DFT results

| Formula | Space group | Case | Theory | Remark | Result |
|---|---|---|---|---|---|
| LuBiSi2O7 | C2 | - | rVV10 | - | computed band gap 3.37 eV |
| Al5Co | P4/mmm | - | HSE06 | - | computed band gap 0.00 eV |
| AlGeS3 | P-31m | at the lattice parameters of InGeS3 | PET-OMAD-S+D3(BJ) (machine-learned potential) | doubtful: a control may not isolate what it is meant to, or may not be quite as described | c44 4.36 GPa |
| HgSb2SeSCl2 | Cm | (100) biaxial strain, ε = +2% | DD-RSH-CAM | - | computed smallest direct gap 2.245 eV |